{"formula": "titanium copper silicide TiCuSi", "sg": "#62", "case": "structure optimized with r2SCAN, axes chosen so that c > a > b", "xc": "PBEsol + Boltzmann transport with a constant mean free path", "remark": "not checked against measurements", "transverse orbital magnetoresistance Δρ/ρ (averaged over three axes, with field times mean free path at 100 T nm) [%]": 1.5, "transverse orbital magnetoresistance Δρ/ρ (averaged over three axes, with field times mean free path at 1000 T nm) [%]": 44, "longitudinal orbital magnetoresistance Δρ/ρ (averaged over three axes, with field times mean free path at 100 T nm) [%]": 0.92, "longitudinal orbital magnetoresistance Δρ/ρ (averaged over three axes, with field times mean free path at 1000 T nm) [%]": 26}